Calculated properties

Compound & Space group & Method & Surface energy [J m⁻²] & E$_{vac}$ − E$_{VBM}$ for this surface [eV] \\
\hline
KBeB$_{3}$N$_{4}$ & Pmma, #51 & r2SCAN, for its lowest face & 0.33 & 1.85 \\